Calculated properties

Within PBE, a sheet of SnPtS4 is found to have a CBM depth below vacuum of 4.79 eV.
A two-dimensional structure of Ga2 S1 Se1 was studied in LDA, where its CBM depth below vacuum equals 3.85 eV.
A two-dimensional structure of Bi2 Mn1 Te4 was studied in HSE06, where its CBM depth below vacuum equals 3.80 eV.
Within r2SCAN, a two-dimensional structure of Hf1 S2 Se2 Ti1 is found to have a CBM depth below vacuum of 5.51 eV.
Within HSE06, a sheet of HgZnBr4 is found to have a CBM depth below vacuum of 4.41 eV.
Within LDA, a two-dimensional structure of Se1 Te1 W1 (+1% in-plane biaxial strain) (remark: doubtful) is found to have a CBM depth below vacuum of 4.17 eV.
Within r2SCAN, a two-dimensional structure of Cd1 Mo1 O6 Se1 (-3% in-plane biaxial strain) is found to have a CBM depth below vacuum of 5.09 eV.
A two-dimensional structure of Pt1 Se2 (uniaxial ΔL/L_0 = +1% along the in-plane direction orthogonal to a shortest lattice vector) was studied in r2SCAN, where its CBM depth below vacuum equals 4.41 eV.
Within PBEsol0, a two-dimensional structure of S2 Sn1 (uniaxially strained by +4% along a shortest lattice vector) is found to have a CBM depth below vacuum of 4.98 eV.
A two-dimensional structure of Al1 Br4 Li1 (using the LiAlCl₄ cell parameters) was studied in PBE, where its CBM depth below vacuum equals 3.51 eV.
A two-dimensional structure of Ge1 S2 (uniaxial ΔL/L_0 = -1.5% along the in-plane direction orthogonal to a shortest lattice vector) was studied in vdW-DF-cx, where its CBM depth below vacuum equals 3.83 eV.
A sheet of Hf2Pt2Se3S5 (+0.75% biaxial strain in its plane) was studied in PBEsol, where its CBM depth below vacuum equals 4.76 eV.
Within PBEsol, a two-dimensional structure of As2 Te3 (uniaxially strained by -1.5% along a shortest lattice vector) is found to have a CBM depth below vacuum of 3.98 eV.
A sheet of ZrSnS4 was studied in PBEsol, where its CBM depth below vacuum equals 6.29 eV.
Within HSE06, a sheet of CdMnCl4 is found to have a CBM depth below vacuum of 3.14 eV.
A two-dimensional structure of Hf1 S6 Ti1 was studied in rSCAN (remark: doubtful), where its CBM depth below vacuum equals 5.25 eV.